Simulation summary

Calculations on Ir substituting for one Al atom at a depth of 2.9 Å in Al-terminated NiAl(100) with BEEF-vdW on rescaled rev-vdW-DF2 geometries (remark: the same calculation in rev-vdW-DF2 missed its lab check on pure metals) yield an E$_{seg}$ (vs. equivalent site 5.7 Å deep, negative when this site is preferred) of -0.68 eV.